Computed values

Sr2TeSeV4O16 in C2/m, +1.5% uniaxial strain along [100] by ωB97X => calculated E<sub>g</sub>^dir 7.346 eV
SeO<sub>2</sub> (selenious anhydride) in P4<sub>2</sub>/mbc, no. 135 by evGW0@r²SCAN => calculated E<sub>g</sub>^dir 5.946 eV, median of the energy distribution of optical transitions 9.312 eV
corundum-type Mg4Ta2O9 in P-3c1, +1.5% biaxial strain in the (0001) plane, other dimensions held by PBEsol => calculated E<sub>g</sub>^dir 4.125 eV
B<sub>5</sub>Al<sub>3</sub>PSb<sub>7</sub> in Pmm2, no. 25 by HSE06 (remark: doubtful) => calculated E<sub>g</sub>^dir 0.356 eV
HgCl<sub>2</sub> (corrosive sublimate) in Pnma, no. 62 by GW (G₀W₀@PBE) => calculated E<sub>g</sub>^dir 5.115 eV; vs experimental value: band gap 4.4 eV
C<sub>8</sub>H<sub>9</sub>NSe in P-1, no. 2 by r²SCAN+D3(BJ) => calculated E<sub>g</sub>^dir 2.296 eV
Zr<sub>2</sub>TiSn<sub>2</sub>Se<sub>10</sub> in P3m1, no. 156, -0.8% uniaxial strain along [1-100] by LDA (remark: doubtful: the gap is so narrow that the bands may be crossed or inverted) => calculated E<sub>g</sub>^dir 0.133 eV
ZrS<sub>2</sub>O<sub>6</sub> in P-3m1, no. 164 by HSE06+D3(BJ) => calculated E<sub>g</sub>^dir 5.333 eV, median of the energy distribution of optical transitions 9.936 eV
Ga5Al3Se5S3 in P3m1, at 4.5 GPa by HSE06+D3(BJ) => calculated E<sub>g</sub>^dir 2.457 eV
MgCd4Zn2Te7 in Imm2, +1% uniaxial strain along [100] by r2SCAN => calculated E<sub>g</sub>^dir 1.403 eV
ZnIn<sub>4</sub>P<sub>4</sub>O in R3m, no. 160 by r2SCAN => calculated E<sub>g</sub>^dir 0.207 eV
H<sub>6</sub>SeSBr<sub>2</sub> in R3m, no. 160 by HSE06+D3 => calculated E<sub>g</sub>^dir 5.564 eV